1. single Ar atom on free-standing single-layer 1H-WSe2 with a monovacancy in the upper Se plane, physisorbed above the sheet, at its energy minimum: HSE06-D3(BJ) on r2SCAN+rVV10 geometries calculated E_g at Γ (80-atom periodic sheet) 1.74 eV
2. hydroxylated monoclinic HfO2(-111), with 2.3 terminal OH and 2.3 bridging OH per nm², O atom (in C8H19HfO3; bonded to C and Hf) of the adsorbed product of the step O-Hf(OtBu)3* + H2O → O-Hf(OH)(OtBu)2* + tBuOH (earlier: Hf(OtBu)4 binds at O-H and loses OtBu as tBuOH), coverage 0.76 per nm²: HSE06 ΔSCF on r2SCAN+rVV10 geometries (remark: not checked against measurements; the product may have lower forms) core-level O 1s binding-energy shift (relative to O bonded to C and Hf in gaseous Hf(OtBu)4) 0.06 eV
3. amorphous Ga-Zn oxide (Ga:Zn = 1:1), Zn atom (bonded to 4 O at 1.96 to 2.05 Å), defect-free, quenched sample 5: HSE06 on r2SCAN geometries (remark: such values missed their lab check; a learned potential made the glass) ⁶⁷Zn quadrupole coupling constant (C_Q) -13.2 MHz
4. sulfur in-diffusion at Pd(111), sulfur at 1.7 atoms per nm², moving from its lowest energy minimum at depths up to 2.15 Å to its lowest at depths of 2.15 to 4.3 Å: BEEF-vdW on rescaled rev-vdW-DF2 geometries (remark: not checked against measurements; a host atom moved far off its site; the saddle leads to a state with a displaced host atom) E_a (overall, without ZPE) 1.38 eV
5. clean Ge(100)-p(2×2) buckled-dimer surface after addition of 1.6 O atoms per nm², recoil ejection of Ge from the surface, Ge kicked along the outward surface normal, bonded to the surface by 3 Ge-Ge and 2 Ge-O bonds, 0.82 Å beneath the topmost atom, 1.28 nm² supercell, T = 0 K: r²SCAN (remark: Bader's method divides the host's own bonds unreliably) initial Bader charge of the Ge recoil atom 0.91 e, average net atomic charge (Bader) per Ge atom bonded to it before the recoil is applied 0.33 e
6. ordered Mg0.75Cd0.25Te (space group #215), Pt dopant on a Mg site, atomically ordered alloy: DD-RSH-CAM (remark: a charge may not be stable) highest stable charge state 2 e
7. alpha-Al2O3 (space group #167), Re dopant on an Al site, spin state with total moment 0 μB for defect charge +4 and 1 μB for defect charge +3: DD-r2SCAN (remark: an unsure charge correction; such values missed their lab check) structural relaxation energy of the q = +4 state from the atomic positions of the q = +3 state 1.20 eV, S (q = +4, from the q = +3 geometry) 16, accepting-mode phonon energy ħΩ for charge state +4, along the +4/+3 configuration coordinate 68 meV, structural relaxation energy of the q = +3 state from the atomic positions of the q = +4 state 1.22 eV, S (q = +3, from the q = +4 geometry) 16, accepting-mode phonon energy ħΩ for charge state +3, along the +4/+3 configuration coordinate 67 meV
8. a-InGaZnO4 (6.9 OH/nm²), band of the wag of SiH2 bonded to two O (one mode per cell) at the reacting site after the step O-SiH2(NHtBu)* + H2O → O-SiH2(OH)* + tBuNH2 (earlier: SiH2(NHtBu)2 binds at O-H and loses NHtBu as tBuNH2), simulation cell of 1.2 nm²: rev-vdW-DF2 (remark: not checked against measurements; one small patch, and a learned potential made the glass; the product may have lower forms) infrared intensity per cell for polarization perpendicular to the surface 13 km/mol
9. a-Ga-Zn-O (cation ratio Ga:Zn = 2:1), O atom (bonded to 2 Ga and 1 Zn; 3.03 Å from the defect) at an O vacancy with one H 2.3 Å away (charge -1; as H on metal; the missing O was bonded to 2 Ga and 1 Zn; the metals nearest to the vacant site are Zn at 1.2 Å, Ga at 1.7 Å, Ga at 2.5 Å, Ga at 3.0 Å and Ga at 3.1 Å): LAK on r2SCAN geometries (remark: such values missed their lab check; a learned potential made the glass; metals trap two of the electrons) NQCC C_Q for ¹⁷O 5.17 MHz
10. bare Ti(0001) slab, C atom (in CO; bonded to O, and to 3 Ti of the surface) of reacted Mo(CO)6 (split into C4MoO4 (on Ti), C (on Ti), O (on Ti) and CO (on Ti)), θ = 0.84 nm⁻²: RPBE ΔSCF on r2SCAN+rVV10 geometries (remark: not checked against measurements; other products may be lower) C 1s core-level shift (work function of the adsorbate-free surface added) with respect to C bound to O and Mo in gaseous molybdenum hexacarbonyl -5.04 eV
11. wurtzite ZnO (space group #186), complex formed by a Sn dopant on a Zn site and an Ag dopant on a Zn site, charge +1, atom: Ag with 4 O at 2.19 to 2.53 Å, part of the defect: r2SCAN ΔSCF (remark: such values missed their lab check, which had only other elements) Ag 3d binding energy minus that of silver substituting for zinc in charge state -1 1.02 eV, initial-state contribution to the Ag 3d core-level shift relative to substitutional Ag on the Zn site in charge state -1 1.13 eV, final-state screening term in ΔE_B(Ag 3d) relative to Ag_Zn(q = -1) -0.11 eV
12. SiH3CH3 adsorbed on Si-terminated C54-TiSi2(111) precovered with 3.9 (Cp) per nm², 1.82 nm² cell: rev-vdW-DF2 (remark: the layer has a lower arrangement that the search missed) sum of net atomic Bader charges over the adsorbate 0.00 e, work function shift upon adsorption -0.05 eV, highest harmonic wavenumber of the adsorbate 3030 cm⁻¹